DFT results

crystal & symmetry & case & method & result \\
\hline
trigonal Ir$_2$RuTiSi$_5$ & P3m1, trigonal & - & r²SCAN & optical reflectivity at a wavelength of 589 nm 45.31 %; refractive index at 589 nm 2.840; extinction coefficient at 589 nm 2.455; refractive index at 193 nm 2.604; extinction coefficient at 193 nm 2.319 \\
rhombohedral COS & R3m, rhombohedral & at 1.5 GPa & r²SCAN+rVV10 & volume per atom 17.6 Å³/atom \\